Simulation summary

8-cation-layer free-standing (111) slab of cubic P-43m HfO2, clean surface, symmetry-constrained | r2SCAN+rVV10 (remark: not checked against measurements; keeps its phase only while its symmetry is held) | mean bond length in cation layer 7 (counted from the face with the higher vacuum level): 2.163 Å | mean bond length in cation layer 8 (counted from the face with the higher vacuum level): 2.170 Å
gaseous SnH(NH2), name: amidohydridotin | PBE0-D3(BJ)//ωB97X-D3(BJ) (remark: not checked against measurements) | vertical ionization energy: 8.70 eV | adiabatic ionization energy: 8.42 eV | vertical electron affinity: 0.34 eV | adiabatic electron affinity: 0.56 eV | anion vertical detachment energy: 0.73 eV
*IrF6 + *H → *IrF5 + *HF on Ir(211) | optB88-vdW//rev-vdW-DF2 (remark: the same calculation in rev-vdW-DF2 missed its lab check; only an estimate, as no saddle converged) | activation barrier from the separately adsorbed reactants: 1.09 eV
Mg-Hf co-doped wurtzite AlN with 8.33% Mg and 8.33% Hf on the cation sites, (0001) monodomain film, in-plane biaxial strain -1%, a single quasi-random Al40Mg4Hf4N48 configuration | DFT-r2SCAN (remark: not checked against measurements) | piezoelectric constant e33: 1.63 C/m² | piezoelectric constant e31: -0.69 C/m² | piezoelectric constant e15: -0.37 C/m² | piezoelectric constant e31,f of a clamped film: -1.26 C/m²
missing oxygen atom in amorphous In-Ga-Zn oxide with In, Ga and Zn in the atomic ratio 4:2:3, S6 (168-atom structural model) | DD-PBE0 + transition-state theory with r2SCAN prefactors (remark: a learned potential made the glass; not checked against measurements; corrected for the glass's own relaxation) | log10 of the defect's diffusivity in cm²/s (at 100 °C, Fermi level at the conduction band minimum, with trapping at charge 0): -21.3 | log10 of the defect's diffusivity in cm²/s (at 200 °C, Fermi level at the conduction band minimum, with trapping at charge 0): -16.8 | log10 of the defect's diffusivity in cm²/s (at 300 °C, Fermi level at the conduction band minimum, with trapping at charge 0): -13.9 | log10 of the defect's diffusivity in cm²/s (at 400 °C, Fermi level at the conduction band minimum, with trapping at charge 0): -11.9
InGaZnO4 quenched into the amorphous state at 270 K ps⁻¹, In atom (bonded to 5 O at 2.02 to 2.31 Å), no defects, quench #5 | r2SCAN with semicore states (remark: such values missed their lab check, which had only other elements; a learned potential made the glass) | quadrupole coupling C_Q of ¹¹⁵In: 322 MHz
gas-phase formation of Al(NH2NH)F2 and HF from AlF3 and N2H4 by protonolysis | r2SCAN-D4//ωB97X-D3(BJ) | reaction enthalpy at 298 K: 62.7 kJ/mol
amorphous 5:1:3 indium-gallium-zinc oxide, O atom (neighbours Zn at 1.95 Å (which has 4 O), Ga at 2.06 Å (5 O), In at 2.10 Å (5 O), In at 2.34 Å (6 O)), no defects, quench #4 | LAK ΔSCF on r2SCAN geometries (remark: not checked against measurements; a learned potential made the glass) | core-level O 1s binding-energy shift (relative to its element's mean in the defect-free film): 0.12 eV
isolated nickel adatom on an unsupported 2H-MoTe2 monolayer | rev-vdW-DF2 (remark: the same atoms are lower as another defect; not checked against measurements) | formation energy when neutral (from fcc Ni): 1.76 eV
a-Si3N4 with 4.3 NH2/nm² and 4.3 NH/nm², RuO4 adsorbed on a full inhibitor layer of pivalic acid (bound by tBuCOOH + NH2* → C5H9O2* + NH3; 3.4 per nm²), less one molecule per cell,, A = 1.16 nm², P = 10 Pa | transition-state theory on optB88-vdW//r2SCAN+rVV10 (remark: not checked against measurements; one patch of a glass that a learned potential made; the slab has a lower form; with estimated vibrations) | log10 of the equilibrium fractional coverage by the intact molecule, ignoring reactions (250 °C): -4.3
gas-phase ion-pair formation e⁻ + SnH2(NMe2)2 → SnH(NMe2)2⁺ + H⁻ + e⁻ | r2SCAN-D4//ωB97X-D3(BJ) (remark: not checked against measurements) | thermochemical threshold energy at 0 K: 8.49 eV
Rh(CH3NC(CH3)NCH2)(CO)2 adsorbed on Rh(111) precovered with 23.5 B per nm², surface cell area 1.57 nm² | optB88-vdW//rev-vdW-DF2 (remark: the same calculation in rev-vdW-DF2 missed its lab check on clean surfaces; the surface itself rearranges; the layer rearranges into a lower form than its reference; an adsorbed state may be short-lived; the search may have missed a lower arrangement of the layer) | formation energy (against Rh(s), CH4(g), NH3(g), H2O(g) and H2(g)): 5.59 eV
the gas-phase reaction TiMe2 → TiMe + Me | ωB97M-V//PBE0-D3(BJ) | bond dissociation enthalpy at 298 K: 264.1 kJ/mol | Gibbs energy of reaction at 298 K and 1 bar: 226 kJ/mol | Gibbs energy of reaction at 500 K and 1 bar: 200 kJ/mol | Gibbs energy of reaction at 700 K and 1 bar: 174 kJ/mol
gas-phase formation of MoO2(CH3)I and Al(CH3)2I from MoO2I2 and Al(CH3)3 via ligand exchange | transition-state theory with Eckart tunneling on r2SCAN-D4//ωB97X-D3(BJ) (remark: not checked against measurements; overstated, as the saddle lies below the reactants) | log10 of the rate constant in cm³ molecule⁻¹ s⁻¹ (100 °C, high-pressure limit): -10.1 | log10 of the rate constant in cm³ molecule⁻¹ s⁻¹ (200 °C, high-pressure limit): -11.2 | log10 of the rate constant in cm³ molecule⁻¹ s⁻¹ (300 °C, high-pressure limit): -11.9 | log10 of the rate constant in cm³ molecule⁻¹ s⁻¹ (400 °C, high-pressure limit): -12.4
otherwise H-covered Si(110), band of the bend of SiH bonded to three Si (2 modes per cell) at the reacting site after the step Si2H6(g) → Si2H5* + H* (at two bonded surface atoms (bare Si and bare Si)), 1.3 nm² cell | DFT-PBEsol (remark: not checked against measurements; the product may have lower forms) | infrared intensity (per cell, field normal to the surface): 1.1 km/mol
ion-pair production in the gas phase (e + WCl2(OH) → WCl2⁺ + OH⁻ + e) | r2SCAN-D4//ωB97X-D3(BJ) (remark: not checked against measurements) | thermochemical threshold energy at 0 K: 11.15 eV
acid ionization of [Ge(H2PO4)(OH)3(H2O)] to [Ge(HPO4)(OH)3]⁻ and H⁺ with loss of H2O in aqueous solution, ligand, in any protonation state: phosphate | ωB97M-V/C-PCM//B3LYP-D4 with no outer waters and a literature proton hydration energy (remark: the same calculation in ωB97M-V/SMD missed its lab check) | pKa at 25 °C: -1.6
substitutional Mo at the Al site 2.2 Å below the Al/Ir-terminated IrAl(110) surface | rev-vdW-DF2 (remark: this method missed its lab check on pure metals) | substitution energy (Mo taken from solid Mo, Al returned to solid Al): 2.52 eV | segregation energy (from the like site 4.4 Å deep, negative if this site is favored): -0.89 eV
S substituting for Al at the Σ11 (113)[1-10] symmetric tilt grain boundary in L12 Al3Sc, solute coverage of 0.9 nm⁻² | DFT-PBEsol (remark: not checked against measurements) | segregation energy from the same sort of site in bulk Al3Sc (negative if bound) (most stable site): -0.85 eV
gas-phase formation of NbHF4 and SiF(CH3)3 from NbF5 and SiH(CH3)3 via ligand exchange | ωB97X-D3(BJ) | Nb-H distance (new bond in the first product): 1.73 Å | Nb-H Mayer bond order (new bond in the first product): 0.96 | Hirshfeld charge on the Nb in the first product: 1.05 e | Si-F distance (new bond in the second product): 1.62 Å | Si-F Mayer bond order (new bond in the second product): 1.07 | Hirshfeld charge on the Si in the second product: 0.45 e
self-diffusion along a symmetrical (10-11)[1-210] tilt grain boundary in hexagonal close-packed titanium | DFT-PBEsol (remark: the same calculation in r2SCAN missed its lab check; not relaxed in its magnetic state) | migration barrier of the Ti vacancy (along [10-1-2]): 1.20 eV
densified a-SiO2, one HCl molecule, saddle point at a single cell's diffusion bottleneck, in an Si10O10 ring, centered 2.08 Å from the closest atom of the guest-free glass, closest contact d(H–O) = 1.97 Å | r2SCAN+rVV10 (remark: the glass is a bond-switching model; for the intact gas, which may also react with the glass) | Bader charge of the molecule: 0.01 e | bond length in the molecule: 1.287 Å | largest displacement of an atom of the glass: 0.58 Å | strain energy of the glass: 1.00 eV
amorphous gallium-zinc oxide (5:1 Ga:Zn), O atom (bonded to 2 Ga and 1 Zn; 2.83 Å from the defect) at an O vacancy holding one H (charge +1; as H on metal; the missing O was bonded to 2 Ga and 1 Zn; nearest metals Ga at 1.9 Å, Ga at 2.0 Å, Ga at 3.2 Å, Ga at 3.3 Å and Zn at 3.5 Å) | HSE06 on r2SCAN geometries (remark: such values missed their lab check; a learned potential made the glass) | quadrupole coupling C_Q of ¹⁷O: 6.15 MHz
the reaction RuO(CH2CHCHCH2)* → Ru(CH2CHCHCH2)* + O* on Ru(10-15) | optB88-vdW//rev-vdW-DF2 (remark: the same calculation in rev-vdW-DF2 missed its lab check; a bond is so stretched that an adsorbate may be little more than its pieces) | activation barrier from the adsorbed reactant: 0.26 eV